Computed values

formula	symmetry	case	functional	remark	EA [eV]
CaMg2P2O8	P-3	(10-11) surface, 11.5 Å film	AM05	-	1.63
Mo$_{2}$WSe$_{3}$Te$_{3}$	-	two-dimensional structure	r2SCAN+rVV10	doubtful	3.64